Calculated properties

Co2AgAl3 in P4/mmm, (110) surface, 4.0 Å film by GGA-PBEsol → E_surf 1.96 J m-2
Na4LiI5 in Immm, (100) surface, 4.4 Å film by GGA-PBEsol → E_surf 0.18 J m-2
titanium silicide (Ti₂Si) in #194, (10-10) face, 15.2 Å film by HISS (remark: doubtful: it includes the strain energy of another functional's geometry) → E_surf 2.68 J m-2
(0001)-oriented intermetallic ScZr₃In₃ surface in #176, 12.2 Å film by MS-PBEl (remark: doubtful: it includes the strain energy of another functional's geometry) → E_surf 1.19 J m-2
(101)-oriented intermetallic Zr₂Sn surface in #139, 13.8 Å film by HSE (remark: doubtful: it includes the strain energy of another functional's geometry) → E_surf 1.84 J m-2
Pb6S2SeTe3 in C2/m, (010) surface, 6.6 Å film by vdW-DF2 (remark: doubtful: it includes the strain energy of another functional's geometry) → E_surf 0.50 J m-2
gadolinium palladium silicide (GdPd₂Si) in #62, (100) face, 7.3 Å film by MACE-MPA-0 (machine-learned potential) → E_surf 1.45 J m-2
(100)-oriented Ga₂BAs₂Sb surface in #44, 9.7 Å film by r2SCAN+D3(BJ)+SOC (remark: doubtful: it includes the strain energy of another functional's geometry) → E_surf 0.91 J m-2
yttrium copper silicide (YCuSi) in #187, (11-20) face, 8.1 Å film by GGA-PBEsol → E_surf 1.80 J m-2
(101)-oriented intermetallic La₃Zn₂ surface in #139, 11.0 Å film by CHGNet 0.3.0 (machine-learned potential) → E_surf 0.58 J m-2
Ba2Ca3Ag2 in C2/m, (110) surface, 4.2 Å film by MS0 (remark: doubtful: it includes the strain energy of another functional's geometry) → E_surf 0.50 J m-2
(110)-oriented chalcopyrite BeGeAs₂ surface, 3.8 Å film by MS2 (remark: doubtful: it includes the strain energy of another functional's geometry) → E_surf 0.78 J m-2
Ti2VSi2Ge in Cmmm, (010) surface, 6.4 Å film by r2SCAN+rVV10 (remark: doubtful) → E_surf 1.30 J m-2
(110)-oriented intermetallic WPd₂Ag surface in #123, 7.9 Å film by HSE (remark: doubtful: it includes the strain energy of another functional's geometry) → E_surf 1.74 J m-2
Mg2SSe in I-42d, (110) surface, 8.2 Å film by HSE → E_surf 0.54 J m-2
zirconium nickel boride (ZrNi₅B₂) in #71, (100) face, 8.4 Å film by LDA (remark: doubtful: it includes the strain energy of another functional's geometry) → E_surf 3.09 J m-2